Zr7C3Se6 (C2/m) was studied in r²SCAN, where its density equals 6.23 g/cm³, its cohesive energy per atom equals 6.25 eV per atom and its electronic density of states at the Fermi level N(EF) equals 0.259 per eV per atom.

Within r²SCAN, Pb2PdCa (Cmcm) is found to have a density of 9.23 g/cm³, an energy above the lowest-energy combination of other phases of -11 meV/atom, a cohesive energy per atom of 3.51 eV per atom and an electronic density of states at the Fermi level N(EF) of 0.37 per eV per atom.

BeWN2 (P63mc) was studied in r²SCAN, where its density equals 10.35 g/cm³, its energy above the lowest-energy combination of other phases equals -92 meV/atom and its cohesive energy per atom equals 6.25 eV per atom.

Within r²SCAN, Bi2Cd3I12 (P-31m) is found to have a density of 5.33 g/cm³, an energy above the lowest-energy combination of other phases of 3 meV/atom and a cohesive energy per atom of 1.98 eV per atom.

NaLi2BO3 (Pmmn) was studied in r²SCAN, where its density equals 2.40 g/cm³, its energy above the lowest-energy combination of other phases equals 36 meV/atom and its cohesive energy per atom equals 5.00 eV per atom. Experimentally, NaLi2BO3 (P21/c) has a density of 2.28 g/cm³ (single crystal, directly measured density).

Within r²SCAN, Cu4LiO5 (I4/m) (spin-unpolarized) is found to have a density of 5.67 g/cm³, a cohesive energy per atom of 3.99 eV per atom and an electronic density of states at the Fermi level N(EF) of 0.431 per eV per atom.

Within r²SCAN, Rh4NbMg5 (Cmmm) is found to have a density of 6.40 g/cm³, an energy above the lowest-energy combination of other phases of -11 meV/atom, a cohesive energy per atom of 4.20 eV per atom and an electronic density of states at the Fermi level N(EF) of 0.26 per eV per atom.

NiIn5Nb6O24 (P-1) was studied in r²SCAN, where its density equals 6.11 g/cm³ and its cohesive energy per atom equals 5.85 eV per atom.

Ta2BeSb2O9 (C2/c) was studied in r²SCAN, where its density equals 7.11 g/cm³ and its cohesive energy per atom equals 6.05 eV per atom.

Within r²SCAN, Ga6PdLa (P4/mmm) is found to have a density of 7.25 g/cm³, an energy above the lowest-energy combination of other phases of -18 meV/atom, a cohesive energy per atom of 3.71 eV per atom and an electronic density of states at the Fermi level N(EF) of 0.30 per eV per atom.

Ta5Ba3O15 (P4/mbm) was studied in r²SCAN, where its density equals 8.13 g/cm³, its energy above the lowest-energy combination of other phases equals -5 meV/atom, its cohesive energy per atom equals 7.11 eV per atom and its electronic density of states at the Fermi level N(EF) equals 0.10 per eV per atom.

Within r²SCAN+rVV10, MgSO4 (C2/m) is found to have a density of 3.05 g/cm³, an energy above the lowest-energy combination of other phases of 23 meV/atom and a cohesive energy per atom of 4.87 eV per atom. Measurements on MgSO4 (orthorhombic, Cmcm) find a density of 2.96 g/cm³. Measurements on MgSO4 (phase not stated) find a cohesive energy of 2708.1 kJ/mol (298.15 K, atomisation enthalpy at 298 K).